Simulation summary

r2SCAN meta-GGA run on Ba2SrTi3O9 in P-1 finished: stabilization energy due to electron self-trapping = 0.70 eV, electron polaron level below the CBM = 1.84 eV, depth of the small electron polaron state localised on titanium = 1.84 eV
r2SCAN meta-GGA run on pyrochlore Lu2Ti2O7 finished: stabilization energy due to electron self-trapping = 0.49 eV, electron polaron level below the CBM = 1.33 eV